ferroelectric orthorhombic HfO2, N-N pair (N_O–N_O), charge -1, spin 1/2, on the O site with 3 Hf at a mean 2.10 Å and the O site with 4 Hf at a mean 2.18 Å, about C1 symmetry, nucleus: O with 3 Hf at 2.05 to 2.13 Å, 2.81 Å from the atom with the most spin
functional: DD-PBE0 on HSE06 geometries
remark: this charge is never the stable one; the electron may be partly the host's own
isotropic ¹⁷O hyperfine constant A_iso: -9.07 MHz
A_dip(¹⁷O) (A∥ = A_iso + 2A_dip): -4.11 MHz
¹⁷O quadrupolar coupling constant CQ: 1.90 MHz
net spin within the atom's Voronoi cell: 0.023 electrons